Computed values

amorphous phase of In-Ga-Zn-O with 1:1:4 cation stoichiometry, Ga atom (with a share of the trapped electrons; neighbours O at 1.84, 1.96 and 2.08 Å; nearest metal Zn at 2.41 Å; 2.56 Å from the defect) at interstitial H (charge -1; as a hydroxyl; nearest metals Zn at 2.2 Å, Zn at 2.4 Å, Zn at 2.4 Å, Ga at 2.6 Å and In at 2.9 Å) | LAK ΔSCF on r2SCAN geometries (remark: not checked against measurements; a learned potential made the glass; it may ionize in a larger cell; metals trap two of the electrons, and in HSE06 such forms are almost never as stable as charge +1; without the cell's charged background, about 0.2 eV higher per unit of positive charge) | core-level Ga 2p binding-energy shift (relative to its element's mean in the defect-free film) -0.58 eV